Calculated properties

tetragonal Ti3HfCN3 (P4/mmm)
functional: DFT-r2SCAN
lattice constant a: 4.333 Å
lattice constant c: 4.379 Å
density: 7.596 g/cm³
mean distance to the nearest neighbour: 2.167 Å

Sn2SiC (P3m1), -1% uniaxial strain along [0001]
functional: DFT (LDA)
remark: doubtful
mean Fermi velocity: 3.382 10⁵ m/s

hexagonal CrNi2 (P63/mmc), keeping the CrRh2 lattice
functional: DFT-PBEsol
lowest optical phonon at the zone centre (negative if imaginary): 44.48 cm⁻¹

tetragonal Li2InAsS4 (I-42m)
functional: OFR2
formation energy: -0.7 eV/atom

HfVO4 (I41md)
functional: DFT-PBEsol
remark: doubtful: the cell and its end members may not have kept one structure
energy of mixing from VO2 and HfO2 in the P42/mnm structure: 72.77 meV/atom

tetragonal BeCu2GeSe4 (I-42m)
functional: r²SCAN+rVV10
volume: 20 Å³/atom

triclinic ordered MoOI0.5Br1.5 (P1)
functional: DFT-HSE06
calculated band gap: 0.0 eV

PbSi3 (C2/m)
functional: DFT-r2SCAN
lowest optical phonon at the zone centre (negative if imaginary): 37.12 cm⁻¹

rhombohedral Rb2AuCl (R-3m)
functional: DFT-r2SCAN
lowest optical phonon at the zone centre (negative if imaginary): 53.90 cm⁻¹
mean electronic relative permittivity: 2.947
long-wavelength refractive index (mean over directions): 1.717
birefringence (extraordinary less ordinary index): -0.070

hexagonal HfSTe (P63mc)
functional: rVV10
density of states within about 0.2 eV of the Fermi level: 0.237 states/eV per atom

lithium niobate-type magnesium titanate
functional: TPSS
hole mass (harmonic mean over directions): 1.824 m_e

LiTaF6 (Fm-3m), on the lattice of LiVF6
functional: DFT-PBEsol
lowest optical phonon at the zone centre (negative if imaginary): -77.08 cm⁻¹
mean electronic relative permittivity: 2.143
long-wavelength refractive index (mean over directions): 1.464
birefringence (extraordinary less ordinary index): 0.000

tetragonal Ba2Li2CoO2Se2 (I4/mmm)
functional: PET-OMat-S (machine-learned potential)
remark: doubtful: it relaxed to a cell whose proportions differ from the given one's by over 8%; without LO-TO splitting
highest zone-center phonon frequency: 404 cm-1

cubic Ti2MoAl (Fm-3m)
functional: LAK
density of states within about 0.2 eV of the Fermi level: 0.642 states/eV per atom
mean Fermi velocity: 3.323 10⁵ m/s

tetragonal Cu6S2Se (I4/mmm)
functional: PET-OMat-S (machine-learned potential)
formation energy: 0.0 eV/atom

tetragonal MgScZnPt (P4mm)
functional: DFT-HSE06
density of states within about 0.2 eV of the Fermi level: 0.436 states/eV per atom